Computed values

transition-state theory on ωB97M-V//r²SCAN+rVV10 predicts that tetrakis(ethylmethylamido)hafnium adsorbed on a full inhibitor layer of (dimethylamino)trimethylsilane (bound by SiMe3(NMe2) + H* → SiC3H9* + C2H7N; 2.8 per nm²), less one molecule per cell, on amorphous SiO2 with 4.1 OH per nm² (1.45 nm² cell) (remark: not checked against measurements; one patch of a glass that a learned potential made; the slab has a lower form; with estimated vibrations) has a log10[k_des,mol (s⁻¹)] at 150 °C of 10.6 and a log10[k_des,mol (s⁻¹)] at 250 °C of 12.5. r²SCAN+rVV10 with HSE06 band edges gives B on P's site in In4AsP3 (P-43m) (an ordered alloy, in the growth that favours it most, with chemical potentials relative to the elements of -0.28 eV for B and -0.7 eV for P) (remark: not converged with the cell's size; not checked against measurements) a defect formation energy ΔHD,q (q = 0, EF = EV) of 3.41 eV. RPBE//rev-vdW-DF2 predicts that CH3CH(CH3)NH2 adsorbed on Rh(111) (remark: the same calculation in rev-vdW-DF2 missed its lab check) has a binding energy to the surface (negative if bound) of -0.47 eV and an E_form (ref. CH4(g), NH3(g), H2(g)) of 2.10 eV. r2SCAN gives a neutral Ru vacancy in Ru (P63/mmc) (remark: not checked against measurements) a ΔEf of 2.8 eV. transition-state theory on HSE06//r²SCAN+rVV10 with r²SCAN+rVV10's prefactor predicts that a single Mn adatom on H-terminated Si(111) (one H per surface Si atom) (remark: the same calculation in r2SCAN+rVV10 missed its lab check on barriers; the adatom is metastable, as it's lower once it enters or rearranges the surface; the program warned about an electronic state; only a scale, as the barrier is under 3 kT) has a jump rate per path along the easiest diffusion direction at 25 °C of 7.6e+11 s⁻¹, a jump rate per path along the easiest diffusion direction at 100 °C of 1.1e+12 s⁻¹, a jump rate per path along the easiest diffusion direction at 250 °C of 1.6e+12 s⁻¹ and a jump rate per path along the easiest diffusion direction at 400 °C of 2e+12 s⁻¹. ωB97X-D3(BJ) predicts that gaseous Ga(vinyl) (name: vinylgallium) has a q_Hirshfeld(Ga) of 0.24 e and a net Hirshfeld charge of the vinyl fragment of -0.24 e. PBE0-D3(BJ)//ωB97X-D3(BJ) gives the gas-phase dissociative ionization e⁻ + SiF3Cl → SiF2Cl + F⁺ + 2 e⁻ (remark: not checked against measurements) a thermochemical threshold Eth(0 K) of 24.05 eV. PBEsol on HSE06 geometries predicts that the point defect O_i in monoclinic ZrO2 (P2_1/c) (charge +1, spin 1/2, about C1 symmetry, nucleus: O with 1 O at 1.36 Å and 3 Zr at 2.19 to 2.79 Å, part of the defect and with the most spin) (remark: this charge is never the stable one) has an isotropic ¹⁷O hyperfine constant A_iso of -20.6 MHz, a ¹⁷O dipolar hyperfine coupling T (A∥ = a_iso + 2T) of -82.8 MHz and a Voronoi atomic spin population ρ of 0.456 electrons. BEEF-vdW on rescaled rev-vdW-DF2 geometries predicts that Sn in place of one Si atom in the top plane of the Si-terminated PtSi(011) surface (axes b < a < c) (remark: the same calculation in rev-vdW-DF2 missed its lab check on pure metals) has a substitutional defect formation energy with chemical potentials from solid α-Sn and solid Si of -0.69 eV and a ΔE_seg (this site minus the equivalent site at 5.1 Å depth) of -1.62 eV. scalar-relativistic MP2 gives a neutral Al atom interacting with a neutral Sn atom in vacuum (vs. Ecm, classical scattering on the repulsive part of V(r), lowest state found) (remark: not checked against measurements) an elastic momentum-transfer cross section Qm at 100 eV of 3.82 Å², an elastic momentum-transfer cross section Qm at 300 eV of 2.32 Å² and an elastic momentum-transfer cross section Qm at 1000 eV of 1.18 Å². r2SCAN predicts that SiGe (space group F-43m) doped with 7.3×10²⁰ cm⁻³ Sn occupying 3.12% of the Ge sublattice (neutral dopants arranged periodically in an ordered alloy, fixed undoped r2SCAN cell, without spin-orbit interaction) (remark: not checked against measurements) has a cell volume times rms matrix element of the dopant potential between conduction states separated by 0.57 Å⁻¹ and lying 0.04 eV from the band edge of 12 eV Å³. transition-state theory on optB88-vdW//r²SCAN+rVV10 predicts that the reaction MoCl5 → MoCl4* + Cl* at a full inhibitor layer of butylphosphonic acid (bound by BuPO3H2 → PC4H10O3* + ½ H2; 5.9 per nm²), less one molecule per cell, on clean Mo(110) (cell footprint 1.54 nm², gas pressure set to 10 Pa) (remark: not checked against measurements; a product has no bond to the surface, and might desorb; an unconfirmed saddle; each molecule is taken to wait as the bound ion; the inhibitors move aside, over an unknown barrier; the reference layer relaxed to a lower form; with estimated vibrations) has a log10 of the reverse rate constant in s⁻¹ at 400 °C of 5.2.